monoclinic B₄C (Cm), Br on the C site (Br(C)), on the 2a site with 4 B neighbours at a mean 1.56 Å; r²SCAN (remark: this charge state isn't settled); nearest-neighbour Br–B distance, charge state -2: 1.95 angstrom; Br dopant offset from the lattice site at q = -2: 0.41 angstrom; nearest-neighbour Br–B distance, charge state -3: 1.95 angstrom; Br dopant offset from the lattice site at q = -3: 0.41 angstrom